r2SCAN+rVV10 gives H2 adsorbed on a full inhibitor layer of pyrrole (bound by pyrrole → C4H4N* + ½ H2; 4.6 per nm²) on Mo (110), bare (simulation cell cross-section 1.54 nm²) a d(H_ads–C_surf), shortest of 2.90 Å and a net QTAIM (Bader) charge of the adsorbed species of 0.00 e.
r2SCAN+rVV10 predicts that tetrakis(dimethylamido)hafnium adsorbed on a full inhibitor layer of acetic acid (bound by AcOH + OH* → C2H3O2* + H2O; 0.7 per nm²) on SiOCH, modeled as methylated amorphous SiO2 with 2.8 Si-CH3 and 1.4 OH per nm² (simulation cell cross-section 1.45 nm²) (remark: one patch of a glass that a learned potential made; the slab may have a lower form) has a d(H_ads–C_surf), shortest of 2.61 Å, a precursor Hf height relative to the top of the undisturbed layer (highest heavy atom) of 0.8 Å and a net QTAIM (Bader) charge of the adsorbed species of 0.02 e.